{"formula": "Ti(CH3)Cl3 + SiHCl3 → Ti(SiCl3)Cl3 + CH4 silylation transition state in the gas phase", "case": "on the singlet surface", "xc": "ωB97X-D3(BJ)", "r(Ti–C) for the bond being broken [Å]": 2.20, "Mayer bond order of the scissile titanium–carbon bond": 0.82, "r(H–Si) for the bond being broken [Å]": 1.72, "Mayer bond order of the scissile hydrogen–silicon bond": 0.38, "Ti-Si distance (forming bond) [Å]": 2.75, "Mayer bond order (MBO) of the Ti–Si bond being formed": 0.49}